First-principles data

binary-encounter-Bethe (BEB) theory on G0W0 levels//ωB97X-D3(BJ) run on gaseous AlMePh, name: methyl(phenyl)aluminium (remark: not checked against measurements) finished: electron kinetic energy at the ionisation cross-section peak (E_peak) = 66 eV
binary-encounter-Bethe (BEB) theory on G0W0 levels//ωB97X-D3(BJ) run on gaseous ZnBrI, name: bromoiodozinc (remark: not checked against measurements) finished: electron kinetic energy at the ionisation cross-section peak (E_peak) = 62 eV
binary-encounter-Bethe (BEB) theory on G0W0 levels//ωB97X-D3(BJ) run on gaseous BMe2(OCH2CF3), name: dimethyl(2,2,2-trifluoroethoxy)borane (remark: not checked against measurements) finished: electron kinetic energy at the ionisation cross-section peak (E_peak) = 91 eV
binary-encounter-Bethe (BEB) theory on G0W0 levels//ωB97X-D3(BJ) run on gaseous AlCpH, name: (cyclopentadienyl)hydridoaluminium (remark: not checked against measurements) finished: electron kinetic energy at the ionisation cross-section peak (E_peak) = 64 eV
binary-encounter-Bethe (BEB) theory on G0W0 levels//ωB97X-D3(BJ) run on gaseous SiMe2(OtBu), name: (tert-butoxo)dimethylsilicon (remark: not checked against measurements) finished: electron kinetic energy at the ionisation cross-section peak (E_peak) = 72 eV
binary-encounter-Bethe (BEB) theory on G0W0 levels//ωB97X-D3(BJ) run on gaseous Al(OEt), name: ethoxoaluminium (remark: not checked against measurements) finished: electron kinetic energy at the ionisation cross-section peak (E_peak) = 68 eV
binary-encounter-Bethe (BEB) theory on G0W0 levels//ωB97X-D3(BJ) run on gaseous SnF(NH2), name: amidofluorotin (remark: not checked against measurements) finished: electron kinetic energy at the ionisation cross-section peak (E_peak) = 76 eV
binary-encounter-Bethe (BEB) theory on G0W0 levels//ωB97X-D3(BJ) run on gaseous SiEt(OMe), name: ethyl(methoxo)silicon (remark: not checked against measurements) finished: electron kinetic energy at the ionisation cross-section peak (E_peak) = 70 eV
binary-encounter-Bethe (BEB) theory on G0W0 levels//ωB97X-D3(BJ) run on gaseous SiCl2(OMe), name: dichloro(methoxo)silicon (remark: not checked against measurements) finished: electron kinetic energy at the ionisation cross-section peak (E_peak) = 72 eV
binary-encounter-Bethe (BEB) theory on G0W0 levels//ωB97X-D3(BJ) run on gaseous C6F6, name: hexafluorobenzene (remark: not checked against measurements) finished: electron kinetic energy at the ionisation cross-section peak (E_peak) = 105 eV
binary-encounter-Bethe (BEB) theory on G0W0 levels//ωB97X-D3(BJ) run on gaseous SiPhCl3, name: trichloro(phenyl)silane (remark: not checked against measurements) finished: electron kinetic energy at the ionisation cross-section peak (E_peak) = 70 eV
binary-encounter-Bethe (BEB) theory on G0W0 levels//ωB97X-D3(BJ) run on gaseous SiF4(PMe3), name: tetrafluoro(trimethylphosphine)silicon (remark: not checked against measurements) finished: electron kinetic energy at the ionisation cross-section peak (E_peak) = 90 eV
binary-encounter-Bethe (BEB) theory on G0W0 levels//ωB97X-D3(BJ) run on gaseous SeEtF, name: ethylfluoroselenium (remark: not checked against measurements) finished: electron kinetic energy at the ionisation cross-section peak (E_peak) = 76 eV
binary-encounter-Bethe (BEB) theory on G0W0 levels//ωB97X-D3(BJ) run on gaseous In(MeCp)Me2, name: dimethyl(methylcyclopentadienyl)indium (remark: not checked against measurements) finished: electron kinetic energy at the ionisation cross-section peak (E_peak) = 70 eV
binary-encounter-Bethe (BEB) theory on G0W0 levels//ωB97X-D3(BJ) run on gaseous GaH(NMe2), name: (dimethylamido)hydridogallium (remark: not checked against measurements) finished: electron kinetic energy at the ionisation cross-section peak (E_peak) = 72 eV
binary-encounter-Bethe (BEB) theory on G0W0 levels//ωB97X-D3(BJ) run on gaseous SnOCl2, name: dichlorooxotin (remark: not checked against measurements) finished: electron kinetic energy at the ionisation cross-section peak (E_peak) = 71 eV
binary-encounter-Bethe (BEB) theory on G0W0 levels//ωB97X-D3(BJ) run on gaseous AlCpCl2, name: dichloro(cyclopentadienyl)aluminium (remark: not checked against measurements) finished: electron kinetic energy at the ionisation cross-section peak (E_peak) = 69 eV
binary-encounter-Bethe (BEB) theory on G0W0 levels//ωB97X-D3(BJ) run on gaseous BMe(OtBu), name: (tert-butoxo)(methyl)boron (remark: not checked against measurements) finished: electron kinetic energy at the ionisation cross-section peak (E_peak) = 74 eV
binary-encounter-Bethe (BEB) theory on Hartree-Fock orbitals with an ωB97M-V threshold run on gaseous B(iPr)3, name: triisopropylborane (remark: not checked against measurements) finished: electron kinetic energy at the ionisation cross-section peak (E_peak) = 74 eV
binary-encounter-Bethe (BEB) theory on G0W0 levels//ωB97X-D3(BJ) run on gaseous InCl3(CO), name: carbonyltrichloroindium (remark: not checked against measurements) finished: electron kinetic energy at the ionisation cross-section peak (E_peak) = 76 eV
binary-encounter-Bethe (BEB) theory on G0W0 levels//ωB97X-D3(BJ) run on gaseous AlH(vinyl), name: hydrido(vinyl)aluminium (remark: not checked against measurements) finished: electron kinetic energy at the ionisation cross-section peak (E_peak) = 60 eV
binary-encounter-Bethe (BEB) theory on G0W0 levels//ωB97X-D3(BJ) run on gaseous TeCl(NiPr2), name: chloro(diisopropylamido)tellurium (remark: not checked against measurements) finished: electron kinetic energy at the ionisation cross-section peak (E_peak) = 68 eV
binary-encounter-Bethe (BEB) theory on G0W0 levels//ωB97X-D3(BJ) run on gaseous SiMe3(nPr), name: trimethyl(propyl)silane (remark: not checked against measurements) finished: electron kinetic energy at the ionisation cross-section peak (E_peak) = 70 eV
binary-encounter-Bethe (BEB) theory on G0W0 levels//ωB97X-D3(BJ) run on gaseous Al(CF3)Cl, name: chloro(trifluoromethyl)aluminium (remark: not checked against measurements) finished: electron kinetic energy at the ionisation cross-section peak (E_peak) = 86 eV